1. cubic Y2O3, complex of nitrogen substituting for oxygen and nitrogen substituting for oxygen, charge +1, spin 1/2, about C2 symmetry, nucleus: O with 4 Y at 2.23 to 2.35 Å, 3.52 Å from the atom with the most spin, mean of 2 alike: r²SCAN on HSE06 geometries (remark: in a test radical the isotropic part was over 25% off the all-electron value) isotropic ¹⁷O hyperfine coupling a -0.35 MHz, axial ¹⁷O hyperfine coupling b (A∥ = a + 2b) -0.30 MHz
2. amorphous In-Zn-O with In:Zn = 5:1, In atom (neighbours O at 2.15, 2.16, 2.18, 2.23 and 2.45 Å; H at 1.82 Å; nearest metal Zn at 3.06 Å; 1.82 Å from the defect) at an O vacancy holding one H (charge -1; as H on metal; the missing O was bonded to 3 In; nearest metals In at 1.7 Å, In at 1.9 Å, In at 2.3 Å, Zn at 3.0 Å and In at 3.8 Å): HSE06 ΔSCF on r²SCAN geometries (remark: not checked against measurements; a learned potential made the glass; it may ionize in a larger cell; metals trap two of the electrons, and in HSE06 such forms are almost never as stable as charge +1; without the cell's charged background, about 0.2 eV higher per unit of positive charge) core-level In 3d binding-energy shift (relative to its element's mean in the defect-free film) -0.36 eV
3. bare Ir(111), ordered monolayer of the phosphonic acid C11H26NO3P (R-PO(OH)2 → RPO3H* + ½ H2, R = 11-aminoundecyl), 3.93 molecules per nm², 1 per cell: r²SCAN+rVV10 on rev-vdW-DF2 geometries (remark: not checked against measurements; a thicker slab probably binds a little more strongly) reaction energy per molecule (from the uncoated surface and the gas, negative if favourable) -2.48 eV
4. pristine (-111) facet of m-HfO2, one impact of a neutral 25 eV C atom, incident along the normal, on a line that passes 0.80 Å from O 1.2 Å below the top and 1.59 Å from Hf 1.2 Å below the top, slab at 0 K, depths below the host's highest atom, negative above it: r²SCAN molecular dynamics (remark: one trajectory, not a mean) distance from the projectile to its nearest atom (at 0.4 fs) 3.52 Å, distance from the projectile to its nearest atom (at 3.6 fs) 3.07 Å, distance from the projectile to its nearest atom (at 6.7 fs) 2.69 Å, distance from the projectile to its nearest atom (at 9.8 fs) 2.10 Å, distance from the projectile to its nearest atom (at 12.9 fs) 1.53 Å, distance from the projectile to its nearest atom (at 16 fs) 1.06 Å
5. Ni(PF3)4* → Ni(PF3)3* + PF3* on Cl-precovered (5.2 nm⁻²) Ni/Si-terminated NiSi(111), 1.54 nm² cell: optB88-vdW//rev-vdW-DF2 (remark: the same calculation in rev-vdW-DF2 missed its lab check on clean surfaces' barriers; the barrier may be too high, as the path starts above the reactants' lowest state; the layer rearranges into a higher form than its reference, and a lower one may exist; the search may have missed a lower arrangement of the layer; the clean surface was searched harder than the layer) energy of the transition state less that on the clean surface, both relative to the gas 0.59 eV
6. aqueous Ge–Ge bond scission in the Ge model cluster Ge(GeH3)(OH)2–GeH3 by HF, 1 further explicit water, etchant at 1 mol/L, direct path with no adduct: ωB97M-V/C-PCM//B3LYP-D4 (remark: this method missed its lab check) Gibbs energy of the reactant complex relative to the separated reactants (25 °C) 18.3 kJ/mol, Gibbs energy of the first transition state relative to the separated reactants (Ge-F forms, Ge-Ge breaks and H transfer, 25 °C) 192.3 kJ/mol, Gibbs energy of the intermediate relative to the separated reactants (with the bond broken and a new group on the center, 25 °C) 160.3 kJ/mol, Gibbs energy of the second transition state relative to the separated reactants (H transfer, 25 °C) 161.0 kJ/mol, Gibbs energy of the product complex relative to the separated reactants (25 °C) -7.2 kJ/mol
7. PH* + * → H* + P* on Co/Si-terminated CoSi2(110), with * a surface site: harmonic transition-state theory on rev-vdW-DF2 (remark: this method missed its lab check on barriers) log10 of the forward rate constant in s⁻¹ (200 °C) 11.4, log10 of the forward rate constant in s⁻¹ (300 °C) 11.8, log10 of the forward rate constant in s⁻¹ (400 °C) 12.0, log10 of the backward rate constant in s⁻¹ (300 °C, per site at unit coverages) 8.5
8. amorphous SiO2 with 4.1 F per nm², O atom (bonded to P, and to Si of the surface) of intact adsorbed BuPO3H2, coverage 0.69 per nm²: r²SCAN on r²SCAN+rVV10 geometries (remark: one small patch, and a learned potential made the glass; the surface is metastable, as it has a lower form) Bader charge of O (ground state) -1.57 e, Bader charge of O (with the core hole, counting its charge) -0.89 e, adsorbate's gain of Bader electrons with the core hole (which overstates the charge transfer) 0.15
9. monoclinic Ga2O3, phosphorus substituting for oxygen, on the O site with 4 Ga neighbours at a mean 2.01 Å, net spin 1 μB at charge +4 and 0 μB at charge +3: DFT-r2SCAN (remark: it has rearranged away from the named sites; one charge is never the lowest (negative U); the same atoms are lower as another defect; an unsure charge correction; such values missed their lab check) relaxation energy (charge +4, from the geometry of charge +3) 1.14 eV, relaxation energy (charge +3, from the geometry of charge +4) 1.78 eV
10. rutile GeO2, arsenic substituting for germanium, charge 0, spin 1/2, about D2h symmetry, nucleus: O with 2 Ge at 1.87 to 1.91 Å and 1 As at 1.93 Å, 1.93 Å from the atom with the most spin, mean of 4 alike: r²SCAN on HSE06 geometries (remark: this charge is never the stable one) quadrupole coupling eQVzz/h of ¹⁷O 8.21 MHz, net spin on the atom (in its Voronoi cell) 0.088 electrons
11. amorphous In-Ga-Zn oxide (In:Ga:Zn = 5:1:6), Zn atom (neighbours O at 1.94, 1.98 and 2.01 Å; H at 1.71 Å; nearest metal Zn at 3.01 Å; 1.71 Å from the defect) at an O vacancy holding two H (charge +2; as one H on metal and a hydroxyl; the missing O was bonded to 4 Zn; nearest metals Zn at 1.9 Å, Zn at 1.9 Å, Zn at 2.0 Å, Zn at 2.0 Å and Ga at 3.6 Å): HSE06 on r²SCAN geometries (remark: such values missed their lab check; a learned potential made the glass) quadrupole coupling C_Q of ⁶⁷Zn -13.1 MHz, field-gradient asymmetry η 0.14
12. gaseous AsH3, name: arsine: G0W0@ωB97X-D3(BJ)//ωB97X-D3(BJ) binding energy of occupied level 1 (counted from the highest, with levels of like energy grouped) 10.4 eV, binding energy of occupied level 2 (counted from the highest, with levels of like energy grouped) 13.1 eV
13. C [Fd-3m, #227], indium on a lattice site, net spin 2 μB at charge +1 and 1 μB at charge 0: DD-r²SCAN (remark: such values missed their lab check) emission width at 0 K (electron capture at charge +1) 0.30 eV
14. Al7BN8 [Cm, #8], cadmium substituting for boron, an ordered alloy: DFT-HSE06 (remark: a charge may not be stable; not checked against measurements) highest stable charge 1 e
15. amorphous In-Ga-Zn-O (In:Ga:Zn = 1:3:6), Ga atom (bonded to 4 O; to 5 O without the defect; 3.11 Å from the defect) at an O vacancy holding two H (charge +2; as one H on metal and a hydroxyl; the missing O was bonded to 3 In and 1 Zn; nearest metals In at 2.2 Å, In at 2.4 Å, Zn at 2.5 Å, In at 3.1 Å and In at 3.2 Å): DFT-r2SCAN (remark: such values missed their lab check; a learned potential made the glass) quadrupole coupling C_Q of ⁷¹Ga -19.4 MHz, field-gradient asymmetry η 0.73
16. reaction Ni(Me-amd)2(g) + 2 SiH(CH3)3(g) → Ni(s) + 2 [CH3][N]1[SiH]2[N]([CH3])[C]12[CH3](g) + 3 C2H6(g), Me-amd: N,N'-dimethylacetamidinate: ωB97M-V with measured sublimation enthalpies (remark: this method missed its lab check) reaction enthalpy at 298 K 1.28 eV
17. rearranged form of amorphous Al2O3 with F, after replacing 5.4 O per nm² by 2 F each, removal of one surface atom as AlF3(g), 1.11 nm² cell: RPBE//r²SCAN+rVV10 (remark: not checked against measurements; a rebuilt layer, which a real surface needn't reach; an upper bound; one patch of a glass that a learned potential made) removal energy (at the easiest site found, with any ligands taken from the surface) 2.33 eV
18. Ni2Al3 [P-3m1], Ni migration by the vacancy mechanism, self-diffusion: optB86b-vdW on r²SCAN geometries (remark: not checked against measurements; the whole cell distorts, so it may depend on the cell's size; activation energies built on it missed their lab check) migration barrier (within the (001) plane) 2.36 eV, upper bound on the migration barrier (in all three dimensions) 2.56 eV
19. the reaction Rh(C2H4)2(acac)* → Rh(CH3C(O)CHC(CH2)O)(C2H4)2* + H* on Rh(111) precovered with 10.2 O per nm², 1.57 nm² cell, acac: acetylacetonate: rev-vdW-DF2 C-H distance in the transition state (breaking bond) 1.63 Å, magnitude of the transition state's imaginary frequency (rigid slab) 872 cm-1, net Bader charge on the adsorbate in the transition state 0.47 e, zero-point correction to the forward barrier -0.17 eV
20. homogeneous gas-phase protolytic reaction between AlH(CH3)(NH2) and NH3 producing AlH(NH2)2 and CH4: PBE0-D3(BJ)//ωB97X-D3(BJ) (remark: the same calculation in ωB97M-V missed its lab check on activation energies) activation enthalpy at 298 K (from separated reactants, singlet path) 25.4 kJ/mol
21. the aqueous oxidation of the Al-Sb bond of AlCl2(H2O)-SbH2 (a cluster model of AlSb) by H2O2, 3 further explicit waters, etchant at 1 mol/L, multistep oxidation: r²SCAN-D4/SMD//B3LYP-D4 (remark: this method missed its lab check; the metal has fewer neighbors than in many solids, so may react far more easily than its film; the metal may hold too few waters; ωB97M-V's barriers on metals are below measured ones) Gibbs energy barrier at 25 °C (largest rise from the reactants or any minimum reached first) 18.0 kJ/mol, log10 of the Eyring rate per bond in s⁻¹ (25 °C, 1 mol/L of etchant) 9.6
22. isolated Al(ads) on biaxially strained Mo(110) (ε = −3%, compressive): r²SCAN+rVV10 (remark: not checked against measurements) hopping diffusion barrier in the easiest direction 0.491 eV
23. Sn diffusion along the coincidence interface of Cu(111) with Al-terminated α-Al2O3(0001), matched at 13:4 surface cells, rotated by 13.9°, Al2O3 strained by -4.2% and -4.2%: DFT-PBEsol (remark: the same calculation in r2SCAN missed its lab check; an idealized interface; metastable, as the host can rebuild around the defect; the cell's two interfaces act on each other across the thin layer) energy of the Sn interstitial or interstitialcy above the most stable state of Sn there 0.92 eV
24. yttrium-doped Al0.67Sc0.33N, hexagonal BN-like polymorph with planarity enforced, 16.7% cation-site doping, clamped to the wurtzite phase's (0001) plane at -1% biaxial strain, one quasi-random Al24Sc16Y8N48 cell: r²SCAN+rVV10 (remark: not checked against measurements) lattice constant a 3.370 Å, lattice constant c 4.666 Å